Calculated properties

hexagonal La3BiN in P6_3/mmc
functional: r²SCAN+rVV10, with faces that a learned potential relaxed and DFT didn't
formation energy of a 5 nm particle, from slabs that a learned potential relaxed and DFT didn't: -1.011 eV per atom

tetragonal KTiON in P4/nmm, face: (0 0 1)
functional: r²SCAN, with faces that a learned potential relaxed and DFT didn't
formation energy of a 5 nm particle, from slabs that a learned potential relaxed and DFT didn't: -2.032 eV per atom

trigonal Sc6B8NF in P3m1
functional: r²SCAN, with faces that a learned potential relaxed and DFT didn't
formation energy of a 5 nm particle, from slabs that a learned potential relaxed and DFT didn't: -1.160 eV per atom

WC-type MoN in P-6m2, face: (0 0 1)
functional: PBEsol, with faces that a learned potential relaxed and DFT didn't
formation energy of a 5 nm particle, from slabs that a learned potential relaxed and DFT didn't: -0.317 eV per atom